- ordered Sn1.5Ge1.5C (R3m): DFT (PBE) (remark: doubtful: it includes the strain energy of another functional's geometry) energy of mixing from Sn3C5 and Sn3Ge5 in the P-43m structure 138.5 meV/atom